{"compound": "TmCuO3", "space_group": "Pnma", "method": "r²SCAN+U", "G-modulus [GPa]": 90, "Young's modulus [GPa]": 235}
{"compound": "BiV2O5", "space_group": "P21/c", "method": "r²SCAN+U", "G-modulus [GPa]": 64, "Young's modulus [GPa]": 167}
{"compound": "Ti4Co2Pd3Sn4", "space_group": "P42/nmc", "method": "r2SCAN", "G-modulus [GPa]": 59, "Young's modulus [GPa]": 154}
{"compound": "tetragonal FeRhAl2", "space_group": "No. 123", "method": "PBEsol", "G-modulus [GPa]": 117, "Young's modulus [GPa]": 295}
{"compound": "hexagonal WOs3", "space_group": "No. 194", "method": "r2SCAN", "G-modulus [GPa]": 230, "Young's modulus [GPa]": 579}
{"compound": "ScHf2O6", "space_group": "P-62m", "method": "PBEsol", "G-modulus [GPa]": 87, "Young's modulus [GPa]": 235}
{"compound": "trigonal InSbTe", "space_group": "No. 164", "method": "r²SCAN+rVV10", "G-modulus [GPa]": 13, "Young's modulus [GPa]": 34}
{"compound": "rhombohedral LaNiO3", "method": "r2SCAN", "G-modulus [GPa]": 80, "Young's modulus [GPa]": 209}
{"compound": "hexagonal CrZnP2", "space_group": "No. 194", "method": "r2SCAN", "G-modulus [GPa]": 47, "Young's modulus [GPa]": 121}
{"compound": "cubic PdAuIn2", "space_group": "No. 225", "method": "r²SCAN+rVV10", "G-modulus [GPa]": 16, "Young's modulus [GPa]": 47}
{"compound": "cubic KMn2H6", "space_group": "No. 225", "method": "r2SCAN", "G-modulus [GPa]": 36, "Young's modulus [GPa]": 88}
{"compound": "tetragonal Fe3RuAl8", "space_group": "No. 136", "method": "r2SCAN", "G-modulus [GPa]": 122.6, "Young's modulus [GPa]": 283}
{"compound": "tetragonal CrRu4Ga2Al", "space_group": "No. 107", "method": "r2SCAN", "G-modulus [GPa]": 106, "Young's modulus [GPa]": 272}
{"compound": "tetragonal Sc2Ir5BeB2", "space_group": "No. 127", "method": "r2SCAN", "G-modulus [GPa]": 134, "Young's modulus [GPa]": 341}
{"compound": "hexagonal ZrB3", "space_group": "No. 194", "method": "r2SCAN", "G-modulus [GPa]": 136, "Young's modulus [GPa]": 330}
{"compound": "trigonal V(OH)2", "space_group": "No. 164", "method": "r²SCAN+U", "G-modulus [GPa]": 34, "Young's modulus [GPa]": 85}